Calculated properties

According to GLLB-SC, C12H14Cl4N4O2Pt (P-1) (at 3 GPa) (remark: doubtful) has a mh* (harmonic average over directions) of 4.079 mₑ.
At the r²SCAN level, normal spinel Mg2SnO4 shows a formation energy per atom of -2.5 eV per atom.
According to GGA-PBEsol, B4NP2As (P3m1) (at 10 GPa) has a volume per atom of 10 Å³/atom.
According to GGA-PBEsol, Nb4GaC2 (R-3m) has a volume per atom of 14 Å³/atom.